First-principles data

We ran GGA-PBEsol on MgZr₈ (150) (space group Cmcm) and found that its E_vac − E_F is 3.43 eV. We ran HSE on ZnZrNb2O8 (space group P2) and found that its calculated smallest valence-to-conduction band separation at the same k-point is 4.91 eV. When Nb₃Zn₃N (space group Fd3̄m) is calculated with r²SCAN, the ΔE_f is -0.61 eV per atom. We ran r²SCAN on Sc₄AsS₃ (100) (space group I4/mmm) (remark: on (100), next to Sc) and found that its NH₃ dissociated-state energy with the fragments next to each other (r2SCAN meta-GGA) is 0.12 eV.